Formula & Symmetry & Case & Functional & Remark & Result \\
\hline
a-InGaZnO$_{4}$ & - & reaction Ga-O + H2 → Ga-H + H-O of one molecule with one Ga-O bond, at one 2.01 Å bond picked as typical, with the attacked Ga bonded to 5 O, and the leaving O to 2 Ga and 2 Zn at angles of 89°, 106° and 126° to the bond, at the transition state & r2SCAN+rVV10 & a learned potential made the glass; other bonds change too; reducing the cations instead may be far more favourable & net charge on the attacked Ga by Bader partitioning 1.87 e; Bader effective charge of the departing O atom -1.26 e; partial charge (Bader) on the attacking H of the molecule -0.24 e; AIM charge on the hydrogen atom being transferred 0.23 e \\
gas-phase reaction e + Nb(NH$_{2}$)$_{4}$ → NH$_{2}$⁺ + Nb(NH$_{2}$)$_{3}$ + 2e & - & - & PBE0-D3(BJ)//ωB97X-D3(BJ) & not checked against measurements & thermochemical onset at 0 K 14.97 eV \\
gaseous WOBr & - & name: bromooxotungsten & ωB97M-V//ωB97X-D3(BJ) & a ground state's spin is unsure & W(6s) character of the attached electron's orbital at the anion's equilibrium geometry 64 %; W(5d) character of the attached electron's orbital at the anion's equilibrium geometry 27 %; root-mean-square orbital radius r$_{rms}$ of the excess electron (relaxed anion) 2.0 Å \\
the gas-phase reaction Sc(OH)3 → Sc(OH)2 + OH & - & - & a collision-limit estimate on CCSD(T)//PBE0-D3(BJ) & not checked against measurements & log10 of the upper-bound first-order rate constant (s⁻¹) in the high-pressure limit at 200 °C -42.0; log10 of the upper-bound first-order rate constant (s⁻¹) in the high-pressure limit at 300 °C -31.7; log10 of the upper-bound first-order rate constant (s⁻¹) in the high-pressure limit at 400 °C -24.5 \\
β-Si3N4(0001) with 6.0 NH2 and 6.0 NH per nm² & - & band of the N-H stretch of weakly hydrogen-bonded NH bonded to two Si (2 modes per cell) at the reacting site before the step N-H* + Si(nPr)Cl3 → N-Si(nPr)Cl2* + HCl, 1.5 nm² cell & rev-vdW-DF2 & - & mean length of the bonds involved in the stretch 1.032 Å \\
adsorbed Cu monomer on a pseudomorphic Ir double layer on Rh(111) & - & - & PBEsol & the added element's arrangement is assumed & shortest adatom–Ir bond length at the saddle point of the hop with the lowest activation energy 2.42 Å; elevation above the unadsorbed surface's outermost atom at the activated state of the easiest hop 1.98 Å; QTAIM (Bader) charge at the saddle point of the lowest-barrier hop 0.27 e; abs(μ$_{spin}$) on the adatom (Hirshfeld, easiest-hop saddle) 0.00 μ_B \\
gas-phase ion-pair formation e⁻ + InHEt → InH⁻ + C2H5⁺ + e⁻ & - & - & r2SCAN-D4//ωB97X-D3(BJ) & not checked against measurements & thermochemical onset at 0 K 8.71 eV \\
AB-type thermal ALD of Mo on Mo(110) (A = MoO$_{2}$I$_{2}$, B = 1,3-cyclohexadiene) & - & doses: 10 Pa for 2 s then 100 Pa for 10 s, with 5 s purges, chd: 1,3-cyclohexadiene & a mean-field microkinetic model on rev-vdW-DF2 (worse than guessing on published processes) & this model missed its lab check; saturation is unsure, as dense layers rebuild the surface; no growth of Mo; that may be false, as this functional puts deposition too far uphill & net Mo deposition per ALD cycle at 100 °C 0.00 atoms/nm²; net Mo deposition per ALD cycle at 300 °C 0.00 atoms/nm² \\
single layer of NbOI$_{2}$-type NbOCl$_{2}$ & - & biaxial strain ε = +1%, relaxation started from a polar configuration & PBEsol & not checked against measurements & calculated bandgap energy 0.87 eV \\
gas-phase reaction BCl2(OtBu) → BCl(OtBu) + Cl & - & - & ωB97M(2)//PBE0-D3(BJ) & not checked against measurements & BDE at 298 K 495.1 kJ/mol \\
Si dangling bond (backed by three Si) with added F near the interface of nitrided SiO2 on Si(001) & - & 1.4 Å from interface 1 on the Si side & HISS & one site in one model; the site was built around H, so may be tight; a lower structure may be missing; not checked against measurements & energy of passivation with F$_{2}$ molecules as the source or sink of atoms (E$_{F}$ midway between the Si VBM and CBM, negative if exothermic) -5.05 eV; ΔE$_{pass}$ (from HF, 1/2 H$_{2}$ released, E$_{F}$ at Si midgap, negative if exothermic) -2.01 eV \\
In-Ga-Zn oxide (amorphous, 1:1:2 metal atomic ratio) & - & O atom (neighbours Zn at 1.92 Å (which has 4 O), Zn at 1.96 Å (3 O), In at 2.17 Å (5 O), In at 2.29 Å (6 O); 3.41 Å from the defect) at an O vacancy holding one H (charge -1; as H on metal; the missing O was bonded to 1 In, 1 Ga and 2 Zn; nearest metals Zn at 1.9 Å, Zn at 1.9 Å, In at 2.5 Å, Ga at 2.9 Å and In at 3.4 Å) & r2SCAN ΔSCF & not checked against measurements; a learned potential made the glass; it may ionize in a larger cell; metals trap two of the electrons, and in HSE06 such forms are almost never as stable as charge +1; includes a lasting rearrangement of the glass; without the cell's charged background, about 0.2 eV higher per unit of positive charge & O 1s BE shift vs. mean O BE of the defect-free film -0.36 eV \\
sinoite (Si$_{2}$N$_{2}$O) & - & vacancy–C complex (V$_{\mathrm{N}}$–C$_{\mathrm{N}}$), charge -1, spin 1/2, about C1 symmetry, nucleus: C with 3 Si at 1.76 Å, part of the defect, 3.06 Å from the atom with the most spin & r2SCAN on HSE06 geometries & in a test radical the isotropic part was over 25% off the all-electron value & carbon-13 contact hyperfine coupling -4.71 MHz; anisotropic ¹³C HFC A$_{aniso}$ (A∥ = A$_{iso}$ + 2A_aniso) -0.63 MHz \\
gaseous NbF4(OMe) & - & - & PBE0-D3(BJ) & - & shortest Nb-F bond in the coordination sphere of the central atom 1.848 Å; r$_{max}$(Nb–F), central atom to ligand 1.877 Å; d_Nb-O (central atom-ligand bond) 1.845 Å; central Nb atomic charge from intrinsic atomic orbitals 2.10 e; net Bader charge on the Nb center 3.05 e \\
Cu_i in amorphous SiO$_{2}$ & - & q = 0, mean over supercells & r2SCAN+rVV10 on r2SCAN geometries & not checked against measurements; a learned potential made the glass & migration energy barrier to a distance of 10 Å, referenced to the lowest site 0.58 eV \\
ZrO$_{2}$:Er (Pca2₁, 6.25% cation-site substitution, 1.56% of O sites vacant for charge balance) & - & coherently strained (001) film, +2% biaxial, disorder represented by one Zr$_{30}$Er$_{2}$O$_{63}$ quasirandom cell, single ferroelectric domain, 1-axis long, 3-axis parallel to the fluorite-referenced polarization & r2SCAN & not checked against measurements & out-of-plane d$_{33}$,f of a substrate-clamped film -5.78 pm/V \\
isolated neutral Ru–Pt atom pair & - & lowest electronic state found, relative to the separated-atom limit & scalar-relativistic ωB97M-V & not checked against measurements; lacks spin-orbit coupling, which matters here & E$_{int}$ at R = 1.1 Å 151.2 eV; E$_{int}$ at R = 1.2 Å 92.11 eV; E$_{int}$ at R = 1.3 Å 56.11 eV; E$_{int}$ at R = 1.4 Å 33.91 eV; E$_{int}$ at R = 1.5 Å 19.93 eV; E$_{int}$ at R = 1.6 Å 11.22 eV \\
tetragonal CuAl$_{2}$ & I4/mcm & Ni replacing Cu (Ni$_{\mathrm{Cu}}$) & LAK + defect scattering theory & not checked against measurements & isotropic average of the dilute-limit defect resistivity per at.% 0.724 μΩ cm per at.% \\
a-HfO$_{2}$ with 6.7 F/nm² & - & ligand transfer F* + Hhfac → hfac* + HF, which hands hfac to a top Hf atom (originally bonded to 5 F and 1 O), lateral cell area of 1.19 nm² & r2SCAN+rVV10 & one patch of a glass that a learned potential made; the surface is metastable, as it has a lower form & O-Hf distance of the newly formed bond in the product 2.21 Å \\
Si$_{46}$N$_{32}$C$_{26}$H$_{28}$ model of a-SiCN:H at 21 at% H & - & one Ne atom, one cell's bottleneck, ring composition 8 Si, 4 C, 4 N, center 1.64 Å from the nearest unperturbed host atom, shortest guest–host distance 1.97 Å (Ne–H) & r2SCAN+rVV10 & not checked against measurements; the glass is a bond-switching model; the top is approximate, as no saddle converged & permeation barrier (highest point on the lowest-barrier path through the glass, relative to the free gas) 0.71 eV; diffusion barrier (highest point on the lowest-barrier path through the glass, relative to the lowest-energy site) 0.88 eV; zero-point energy (ZPE) correction to the energy barrier for permeation 0.03 eV \\
amorphous Al$_{2}$O$_{3}$ film surface with an areal OH density of 7.2/nm² & - & reaction O-H* + MoO2Cl2 → O-MoO2Cl* + HCl at a full inhibitor layer of pyrrole (bound by pyrrole + OH* → C4H4N* + H2O; 2.7 per nm²), 1.11 nm² supercell, gas pressure 10 Pa & transition-state theory on rev-vdW-DF2//r2SCAN+rVV10 & not checked against measurements; one patch of a glass that a learned potential made; the slab has a lower form; with estimated vibrations & Arrhenius activation energy referenced to the adsorbed state at 400 °C 1.20 eV; common logarithm of the forward reaction rate coefficient (per second, from the adsorbed state) at 400 °C 4.3; log k$_{b}$ (base 10, backward reaction, s⁻¹) at 400 °C 10.0; decadic logarithm of the reaction probability per incident molecule at 400 °C -6.2 \\
Si(CH$_{3}$)$_{3}$-OH in an aqueous medium & - & starting species, no attack yet on the dash-marked bond & B3LYP-D4/C-PCM & - & r(Si–O_leaving) 1.684 Å \\
4H-SiC & - & Ge replacing Si (Ge$_{\mathrm{Si}}$), energetically preferred configuration in each charge state & HSE06 & not checked against measurements & lowest principal value of the force dipole tensor at defect charge q = 0 (positive when it dilates the crystal) 4.2 eV; median of the three elastic dipole tensor eigenvalues for the defect with charge 0 (positive when the crystal tends to expand) 4.3 eV; largest principal value of the elastic dipole tensor in charge state 0 (positive for lattice expansion) 4.3 eV \\
amorphous ZrO$_{2}$ layer between Pt(111) electrodes & - & at interface 2 & r2SCAN & one small model of the interface; the same calculation in HSE06 failed its lab check & n-type Schottky barrier height (metal Fermi level to oxide CBM) 2.60 eV \\
gas-phase formation of SiHBr$_{3}$ and AlH$_{2}$Br from SiBr$_{4}$ and AlH$_{3}$ via ligand exchange & - & - & ωB97M-V//ωB97X-D3(BJ) & not checked against measurements & 298 K enthalpy of the transition structure for elementary step 1 of 2 on the singlet PES relative to infinitely separated reactants 2.0 kJ/mol \\
electron-impact ion-pair formation from gas-phase AlH$_{3}$ giving AlH$_{2}$⁺ and H⁻ & - & - & PBE0-D3(BJ)//ωB97X-D3(BJ) & not checked against measurements & thermochemical onset at 0 K 10.01 eV \\
HfO$_{2}$:Ba (Pca2₁, 3.12% cation-site substitution, 1.56% of O sites vacant for charge balance) & - & (001) film, +3% biaxial strain, one Hf$_{31}$BaO$_{63}$ SQS, lowest-barrier unconstrained switching path found, 32 f.u. & LDA & not checked against measurements & activation barrier for ferroelectric switching 38.2 meV per formula unit \\
Ga dangling bond back-bonded to three N atoms near the HfO$_{2}$/GaN(0001) interface & - & 0.7 Å into the GaN from interface 1, the Ga face, (0001), of GaN against HfO2, total charge 0, reaction: Ga• + H2 → Ga-H + H & r2SCAN & one path at one site in one model; the released atom ends up bonded, not free; a doubtful saddle; no saddle lies above both ends; not checked against measurements & forward barrier height 0.82 eV \\
WO$_{2}$Cl$_{2}$/W(110) & - & - & r2SCAN+rVV10//rev-vdW-DF2 & the same calculation in rev-vdW-DF2 missed its lab check on binding energies; a pose with a barely broken bond is lower; some starts fell apart, so it may be short-lived & free energy of adsorption with harmonic vibrational contributions at 200 °C and 10 Pa -3.22 eV; free energy of adsorption with harmonic vibrational contributions at 300 °C and 10 Pa -2.94 eV; free energy of adsorption with harmonic vibrational contributions at 400 °C and 10 Pa -2.66 eV \\
CH$_{3}$N(CH$_{2}$)CH$_{3}$ on the mixed aluminum/iridium-terminated IrAl (110) surface & - & - & optB88-vdW//rev-vdW-DF2 & the same calculation in rev-vdW-DF2 missed its lab check & E$_{f}$ [CH$_{4}$(g)/NH$_{3}$(g)/H$_{2}$(g) reference] 1.79 eV \\
CH3C(C)NC adsorbed on Al/Co-terminated CoAl(110) & - & - & r2SCAN+rVV10//rev-vdW-DF2 & the same calculation in rev-vdW-DF2 missed its lab check; the energy of spin polarization is rev-vdW-DF2's; the program warned about an electronic state; the slab's lower magnetic state isn't used & E$_{f}$ [CH$_{4}$(g)/NH$_{3}$(g)/H$_{2}$(g) reference] 5.21 eV \\
Al-doped tetragonal ZrO$_{2}$ (P42/nmc, 6.25% cation substitution, 1.56% of O sites vacant for charge compensation) with dopants sequentially filling adjacent cation planes perpendicular to the b axis of the polar phase & - & no external stress, supercell composition Zr$_{30}$Al$_{2}$O$_{63}$ & r2SCAN+rVV10 & - & average dynamical charge of Al, Born (transverse) 3.13 e; average dynamical charge of Zr, Born (transverse) 5.40 e; average dynamical charge of O, Born (transverse) -2.67 e \\